Simulation summary

At the DFT (r2SCAN) level, TiC (titanium(IV) carbide) (space group P6₃/mmc) shows a crystal density of 4.76 g/cm³, a formation energy with respect to competing phases of 232 meV/atom, a cohesive energy (E_coh) of 6.90 eV per atom and an electronic DOS g(EF) of 0.19 per eV per atom. Measurements on TiC (NaCl-type, Fm-3m) find a cohesive energy of 7.07 eV per atom. Measurements on TiC (cubic, Fm-3m) find a density of 4.938 g/cm³.